First-principles data

PBE0@PBE run on ordered W0.5Mo0.5S1.75Se0.25 [Pm], isolated sheet, 1L nanosheet finished: calculated lowest direct bandgap = 3.042 eV